When W_Ta in TiTa2B4 (space group Immm) (substituted fraction x = 1/10) is calculated with AM05, the density of states within about 0.4 eV of the Fermi level is 0.217 states/eV per atom.
When Cd_Sn in ZrAgZnSn (space group Pmmm) (substituted fraction x = 1/8) is calculated with BEEF-vdW, the density of states within about 0.4 eV of the Fermi level is 0.419 states/eV per atom.